DFT results

Crystal	System	Functional	Distance from central Sb to ligand N [Å]	N–Sb–N interatomic angle [°]
gaseous Sb(NH2)2	name: diamidoantimony	ωB97X-D3(BJ)	2.021	89